Simulation summary

According to r2SCAN, Y3MnInS7 [P6_3] (at a temperature of 300 K) has a 50% thermal conductivity accumulation frequency of 37 cm^-1 and a 90% thermal conductivity accumulation frequency of 110 cm^-1. At the r²SCAN+U level, Cu2InCrO4 [P-3m1] (at a temperature of 600 K) shows a 50% thermal conductivity accumulation frequency of 62 cm^-1 and a 90% thermal conductivity accumulation frequency of 209 cm^-1. At the r²SCAN+rVV10 level, germanium disulfide [P4_2/nmc] (at a temperature of 300 K) shows a 50% thermal conductivity accumulation frequency of 78 cm^-1 and a 90% thermal conductivity accumulation frequency of 148 cm^-1. At the r²SCAN+U level, nickel molybdate [Cmcm] (at a temperature of 300 K) shows a 50% thermal conductivity accumulation frequency of 65 cm^-1 and a 90% thermal conductivity accumulation frequency of 185 cm^-1.